Within HSE06 ΔSCF on r2SCAN+rVV10 geometries, an O atom (in C2F3O2; bonded to C; accepting an H bond from O) of the adsorbed product of the step OH* + CF3COOH → O2CCF3* + H2O on hydroxylated rutile SnO2(110), with 4.7 terminal OH and 4.7 bridging OH per nm² (coverage 0.78 per nm²) (remark: its lab check passed, but had no case like this; the product may have lower forms) is found to have an O 1s binding energy (referenced to the vacuum level of the adsorbate-free surface, calibrated to one measured line) of 537.42 eV and an O 1s core-level shift with respect to the substrate line of 1.38 eV. Within r2SCAN ΔSCF on r2SCAN+rVV10 geometries, a surface O atom (bonded to 2 H and 2 La; donating 2 H bonds to O; 0.3 Å above the adsorbate-free surface's top heavy atom) beside reacted acetic acid (split into C2H3O2 (on La) and H (on O)) on hydroxylated hexagonal La2O3(0001) with a surface OH concentration of 10.0 × 10¹⁴ cm⁻² (adsorbed at a surface density of 0.83 × 10¹⁴ per cm²) (remark: its lab check passed, but had no case like this; one of several forms of this termination; the surface is metastable, as it has a lower form; other products may be lower; a little less sure, as it converged slowly) is found to have an O 1s binding energy (referenced to the vacuum level of the adsorbate-free surface, calibrated to one measured line) of 536.12 eV. A surface O atom (bonded to Al, and to W of the adsorbate; 0.8 Å above the adsorbate-free surface's top heavy atom) beside intact adsorbed WOCl4 on bare alpha-Al2O3 (0001) (adsorbed at a surface density of 0.73 × 10¹⁴ per cm²) was studied in HSE06 ΔSCF on r2SCAN+rVV10 geometries (remark: its lab check passed, but had no case like this; partly dissociated, with a bond stretched by over 18%; at best metastable, as a reacted form is lower; a bond of the surface opens; less sure, as electrons probably drifted into a level that the hole pulls down), where its O 1s binding energy (referenced to the vacuum level of the adsorbate-free surface, calibrated to one measured line) equals 537.06 eV and its O 1s core-level shift with respect to the substrate line equals 1.83 eV. A surface O atom (bonded to 2 Zn, and to Cl of the adsorbate; 1.6 Å below the adsorbate-free surface's top heavy atom) beside reacted ClF3 (split into ClF2 (on O and Zn) and F (on Zn)) on fluorinated wurtzite-phase ZnO(10-10) carrying 11.9 F/nm² (adsorbed at a surface density of 0.75 × 10¹⁴ per cm²) was studied in HSE06 ΔSCF on r2SCAN+rVV10 geometries (remark: its lab check passed, but had no case like this; the surface is metastable, as it has a lower form; other products may be lower; less sure, as electrons probably drifted into a level that the hole pulls down), where its O 1s binding energy (referenced to the vacuum level of the adsorbate-free surface, calibrated to one measured line) equals 539.88 eV and its O 1s core-level shift with respect to the substrate line equals 2.64 eV. An O atom (in C10H10O3Y; bonded to O and C; one of 2 alike) of the adsorbed product of the step O-Y(C5H5)2* + O3 → O-Y(C5H5)(C5H5O3)* (earlier: YCp3 binds at O-H and loses Cp as CpH) on α-cristobalite SiO2(101) with 4.9 single silanols per nm² (coverage 0.61 per nm²) was studied in PBEsol ΔSCF on r2SCAN+rVV10 geometries (remark: its lab check passed, but had no case like this; the product may have lower forms; less sure, as electrons probably drifted into a level that the hole pulls down), where its O 1s binding energy (referenced to the vacuum level of the adsorbate-free surface, calibrated to one measured line) equals 538.84 eV and its O 1s core-level shift with respect to the substrate line equals 0.90 eV. Within PBEsol ΔSCF on r2SCAN+rVV10 geometries, a surface O atom (bonded to H and 2 Zr, and to Hf of the adsorbate; 0.2 Å above the adsorbate-free surface's top heavy atom) beside the adsorbed product of the step O-Hf(NEtMe)3* + H2O → O-Hf(NEtMe)2(OH)* + HNEtMe (earlier: Hf(NEtMe)4 binds at O-H and loses NEtMe as HNEtMe) on hydroxyl-covered monoclinic ZrO2(001) with a bridging OH density of 7.5 × 10¹⁴ cm⁻² (adsorbed at a surface density of 0.93 × 10¹⁴ per cm²) (remark: its lab check passed, but had no case like this; the product may have lower forms) is found to have an O 1s binding energy (referenced to the vacuum level of the adsorbate-free surface, calibrated to one measured line) of 537.08 eV and an O 1s core-level shift with respect to the substrate line of 1.95 eV. Within HSE06 ΔSCF on r2SCAN+rVV10 geometries, an O atom (in HO2; bonded to O, and to Hf of the surface) of reacted O3 (split into HO2 (with H from the slab, on Hf) and H2NO (with NH2 from the slab, with no bond to the surface)) on aminated monoclinic HfO2(001), with 3.8 bridging NH2 and 3.8 bridging OH per nm² (coverage 0.95 per nm²) (remark: its lab check passed, but had no case like this; the surface is metastable, as it has a lower form; other products may be lower) is found to have an O 1s binding energy (referenced to the vacuum level of the adsorbate-free surface, calibrated to one measured line) of 536.79 eV and an O 1s core-level shift with respect to the substrate line of 2.10 eV. Within r2SCAN ΔSCF on r2SCAN+rVV10 geometries, a surface O atom (bonded to H and 3 In; 0.8 Å below the adsorbate-free surface's top heavy atom) beside reacted acetic acid (split into C2H3O2 (on In) and H (on O)) on OH-terminated bixbyite In2O3(111) with a bridging OH density of 3.4 nm⁻² (adsorbed at a surface density of 0.56 × 10¹⁴ per cm²) (remark: other products may be lower) is found to have an O 1s binding energy (referenced to the vacuum level of the adsorbate-free surface, calibrated to one measured line) of 536.58 eV, an O 1s core-level shift with respect to the substrate line of 2.71 eV, an initial-state term of ΔEB(O 1s) relative to the substrate line of 1.70 eV and a screening component of the substrate-referenced oxygen 1s binding-energy shift of 1.01 eV. A surface O atom (bonded to O and 3 Ti; 2.0 Å below the adsorbate-free surface's top heavy atom) beside reacted XeF2 (split into Xe (with no bond to the surface) and 2 × F (on Ti)) on hydroxylated anatase TiO2(001) surface (4.7 terminal OH/nm²) (adsorbed at a surface density of 0.78 × 10¹⁴ per cm²) was studied in PBEsol ΔSCF on r2SCAN+rVV10 geometries (remark: its lab check passed, but had no case like this; the real surface's full reconstruction is left out; other products may be lower), where its O 1s binding energy (referenced to the vacuum level of the adsorbate-free surface, calibrated to one measured line) equals 538.21 eV and its O 1s core-level shift with respect to the substrate line equals 2.52 eV. Within HSE06 ΔSCF on r2SCAN+rVV10 geometries, a surface O atom (bonded to H and In, and to Ga of the adsorbate; donating an H bond to O; 0.3 Å above the adsorbate-free surface's top heavy atom) beside the adsorbed product of the step O-GaEt2* + H2O → O-GaEt(OH)* + C2H6 (earlier: GaEt3 binds at O-H and loses Et as C2H6) on amorphous InGaZnO4 with 6.9 OH per nm² (coverage 0.86 per nm²) (remark: its lab check passed, but had no case like this; one small patch, and a learned potential made the glass; the surface is metastable, as it has a lower form; the product may have lower forms) is found to have an O 1s binding energy (referenced to the vacuum level of the adsorbate-free surface, calibrated to one measured line) of 536.15 eV and an O 1s core-level shift with respect to the substrate line of 1.62 eV. A surface O atom (bonded to 2 Ga, and to Ga of the adsorbate; 1.8 Å below the adsorbate-free surface's top heavy atom) beside the adsorbed product of the step O-GaEt2* + N2O → O-GaEt(OEt)* + N2 (earlier: GaEt3 binds at O-H and loses Et as C2H6) on (010) β-Ga2O3 hydroxylated to 5.8 bridging and 5.8 terminal OH/nm² (adsorbed at a surface density of 0.73 × 10¹⁴ per cm²) was studied in PBEsol ΔSCF on r2SCAN+rVV10 geometries (remark: its lab check passed, but had no case like this; the product may have lower forms), where its O 1s binding energy (referenced to the vacuum level of the adsorbate-free surface, calibrated to one measured line) equals 536.23 eV and its O 1s core-level shift with respect to the substrate line equals 0.46 eV. An O atom (bonded to C, and to Ta of the surface; one of 2 alike) of intact adsorbed CO2 on bare cubic TaN(100), distorted (coverage 0.65 per nm²) was studied in PBEsol ΔSCF on r2SCAN+rVV10 geometries (remark: its lab check passed, but had no case like this; the thin slab distorts; the surface is metastable, as it has a lower form; the slab is probably too thin, so it may be 0.4 eV off; a bond of the surface opens), where its binding energy of the O 1s photoemission line (zero at the Fermi level, calibrated using one measured line) equals 531.24 eV. An O atom (in Cl2MoO; bonded to Mo) of the adsorbed product of the step MoO2Cl2 → MoOCl2* + O* on bare Cu(111) (coverage 1.14 per nm²) was studied in PBEsol ΔSCF on r2SCAN+rVV10 geometries (remark: its lab check passed, but had no case like this; not fully relaxed in its magnetic state; the product may have lower forms), where its binding energy of the O 1s photoemission line (zero at the Fermi level, calibrated using one measured line) equals 530.58 eV. An O atom (bonded to O, and to As of the surface) of intact adsorbed O3 on clean In0.5Ga0.5As(110) surface (adsorbed at a surface density of 0.69 × 10¹⁴ per cm²) was studied in HSE06 ΔSCF on r2SCAN+rVV10 geometries (remark: its lab check passed, but had no case like this; the alloy is an ordered stand-in; at best metastable, as a reacted form is lower; less sure, as electrons probably drifted into a level that the hole pulls down), where its O 1s binding energy (referenced to the vacuum level of the adsorbate-free surface, calibrated to one measured line) equals 536.68 eV. A surface O atom (bonded to 3 Y, and to Zn of the adsorbate; 0.2 Å below the adsorbate-free surface's top heavy atom) beside the adsorbed product of the step O-H* + ZnEt2 → O-ZnEt* + C2H6 on hydroxylated bixbyite Y2O3(111), with 3.1 bridging OH per nm² (coverage 0.52 per nm²) was studied in HSE06 ΔSCF on r2SCAN+rVV10 geometries (remark: its lab check passed, but had no case like this; the product may have lower forms), where its O 1s binding energy (referenced to the vacuum level of the adsorbate-free surface, calibrated to one measured line) equals 533.44 eV and its O 1s core-level shift with respect to the substrate line equals 0.63 eV. Within PBEsol ΔSCF on r2SCAN+rVV10 geometries, a surface O atom (bonded to 2 H and 3 Mg; donating an H bond to Cl, donating an H bond to O; 0.2 Å above the adsorbate-free surface's top heavy atom) beside intact adsorbed BCl3 on hydroxylated MgO(111) (13.1 bridging OH/nm²) (adsorbed at a surface density of 1.09 × 10¹⁴ per cm²) (remark: its lab check passed, but had no case like this; a bond of the surface opens) is found to have an O 1s binding energy (referenced to the vacuum level of the adsorbate-free surface, calibrated to one measured line) of 536.24 eV and an O 1s core-level shift with respect to the substrate line of 3.87 eV. Within r2SCAN ΔSCF on r2SCAN+rVV10 geometries, a surface O atom (bonded to H and 3 Cu; donating an H bond to O; 0.2 Å below the adsorbate-free surface's top heavy atom) beside reacted CF3COOH (split into C2F3O2 (on Cu) and H (on O)) on clean Cu2O(111) surface (adsorbed at a surface density of 0.81 × 10¹⁴ per cm²) (remark: its lab check passed, but had no case like this; another termination may be more stable; the surface is metastable, as it has a lower form; includes a rearrangement of the slab; other products may be lower) is found to have an O 1s binding energy (referenced to the vacuum level of the adsorbate-free surface, calibrated to one measured line) of 537.05 eV, an O 1s core-level shift with respect to the substrate line of 1.32 eV, an initial-state term of ΔEB(O 1s) relative to the substrate line of 0.49 eV and a screening component of the substrate-referenced oxygen 1s binding-energy shift of 0.83 eV. An O atom (in C4H10AlO; bonded to C and Al) of the adsorbed product of the step Si-H* + AlMe2(OiPr) → Si-AlMe(OiPr)* + CH4 on (100)-oriented Si0.5Ge0.5 in the 2×1 dimer reconstruction with one chemisorbed H at every dimer atom (adsorbed at a surface density of 0.82 × 10¹⁴ per cm²) was studied in PBEsol ΔSCF on r2SCAN+rVV10 geometries (remark: its lab check passed, but had no case like this; one random arrangement of the alloy; the product may have lower forms), where its O 1s binding energy (referenced to the vacuum level of the adsorbate-free surface, calibrated to one measured line) equals 535.84 eV.